- Si(100)-(2×1), with one H on each dimer atom, etch step (*Si)2(*SiH)Si(CH3) + H2O(g) → (*Si)2Si(CH3)(OH) + *SiH2 (H2O breaking the Si-Si dimer bond), 1.18 nm² cell: r2SCAN+rVV10 zero-point correction to the activation barrier (from the adsorbed state) -0.02 eV, zero-point correction to the transition-state energy (relative to the separated reactants) 0.03 eV, zero-point correction to the adsorption energy before reaction 0.04 eV, zero-point correction to the reaction energy (from the separated reactants to the product) 0.01 eV
- clean (2×1)-reconstructed Si0.5Ge0.5(001) under −2.0% epitaxial strain, matched to Si, reaction BH3(g) → BH2* + H* (dissociative adsorption) at the two atoms of one dimer (bare Si and bare Si), in-plane supercell area 2.36 nm²: r2SCAN+rVV10 (remark: one random arrangement of the alloy) zero-point correction to the activation barrier (from the adsorbed state) -0.05 eV, zero-point correction to the transition-state energy (relative to the separated reactants) 0.05 eV, zero-point correction to the adsorption energy before reaction 0.10 eV, zero-point correction to the reaction energy (from the separated reactants to the product) 0.07 eV
- α-cristobalite SiO2(101) with 4.9 single Si-OH groups per nm², reaction O-AlMe(OiPr)* + H → O-AlMe* + iPrOH (ligand's removal by a hydrogen atom; following O-H* + AlMe2(OiPr) → O-AlMe(OiPr)* + CH4; the grafted Al is bonded to one O and one OH of the surface), in-plane supercell area 1.63 nm²: r2SCAN+rVV10 zero-point correction to the activation barrier (from the adsorbed state) 0.18 eV, zero-point correction to the transition-state energy (relative to the separated reactants) 0.21 eV, zero-point correction to the adsorption energy before reaction 0.02 eV, zero-point correction to the reaction energy (from the separated reactants to the separated products) 0.22 eV